Calculated properties

Formula  Symmetry  System  Method  Remark  Result
Ga0.875Al0.125As/Al0.75In0.25P interface grown on GaAs(001)  -  -  HSE06 + SOC  -  electron barrier from Ga0.875Al0.125As into Al0.75In0.25P -0.151 eV; hole barrier from Ga0.875Al0.125As into Al0.75In0.25P 0.761 eV; calculated bandgap of Ga0.875Al0.125As 1.44 eV; calculated bandgap of Al0.75In0.25P 2.05 eV
PbS(100) [Fm-3m]/BaCu2Se2(100) [Pnma] junction, fit 2  -  -  r2SCAN+rVV10  -  ideal work of separation (W_sep) 0.867 J/m^2; minimum interfacial distance 2.21 angstrom; interface dipole potential -0.823 eV
Ge2SiAs4  I-4  -  r²SCAN  -  formation energy from the elements 0.0 eV/atom
W(100)/single-layer PtTe2 junction  -  -  r2SCAN+rVV10 with HSE06 band edges  the sheet didn't stay whole; this method failed a lab check: a barrier's change between two contacts, against spectra  Schottky barrier to the conduction band 1.26 eV; Schottky barrier to the valence band -0.605 eV
Ti5Se4(100) [I4/m]/SnO2(110) [P42/mnm] junction  -  -  r2SCAN+rVV10  this method failed a lab check: work of separation  ideal work of separation (W_sep) 1.04 J/m^2
MoS2(0001) [P63/mmc]/HfO2(101) [P42/nmc] junction  -  -  r2SCAN+rVV10  -  ideal work of separation (W_sep) 0.365 J/m^2; minimum interfacial distance 3.02 angstrom; interface dipole potential 0.00853 eV
TiNBr/PtSe2 bilayer  -  -  r2SCAN+rVV10 with HSE06 band edges  -  electron barrier from PtSe2 into TiNBr -1.24 eV
MgBr2(0001) [P-3m1]/Ba3V2O8(0001) [R-3m] junction, fit 2  -  -  r2SCAN+rVV10  -  ideal work of separation (W_sep) 0.210 J/m^2; minimum interfacial distance 3.38 angstrom; interface dipole potential 0.102 eV
Ba2PbTiO6  Fm-3m  -  r²SCAN  -  mean atomic volume 14 Å³/atom
LiF(100) [Fm-3m]/FeSi(100) [P213]  -  -  r2SCAN+rVV10 with HSE06 band edges  -  hole barrier from LiF into FeSi -5.20 eV; electron barrier from FeSi into LiF 5.19 eV
tetragonal germanium dioxide  -  partner: Ag(001), face: (1 1 0)  r2SCAN+rVV10  -  DFT (r2SCAN+rVV10) work of adhesion to the silver (001) surface 0.89 J/m^2; r2SCAN+rVV10 wetting ratio with Ag(001) 0.35; excess energy per unit area of the interface with silver (001) at the r²SCAN+rVV10 level 1.80 J/m^2
ZrTe3(001) [P21/m]/Al2O3(0001) [R-3c] junction  -  -  r2SCAN+rVV10  -  minimum interfacial distance 2.86 angstrom; interface dipole potential -0.804 eV
HfPa2SiN2  P63/mmc, #194  -  r²SCAN  -  mean atomic volume 16 Å³/atom
Na(110)/Hf-terminated orthorhombic perovskite-type SrHfO3(101) stack  -  -  r2SCAN+rVV10 with HSE06 band edges  -  Schottky barrier to the conduction band 0.957 eV
Zn6P3N  P42/nmc, #137  -  r²SCAN  -  crystallographic density D_x 4.97 g/cm^3; formation energy with respect to competing phases 114 meV per atom; E_coh per atom 2.56 eV/atom; total density of states (TDOS) at E_F 0.02 per eV per atom
PbF2(111) [Fm-3m]/KSmS2(0001) [R-3m]  -  -  r2SCAN+rVV10 with HSE06 band edges  4f levels left out  hole barrier from PbF2 into KSmS2 -3.32 eV; electron barrier from KSmS2 into PbF2 -0.982 eV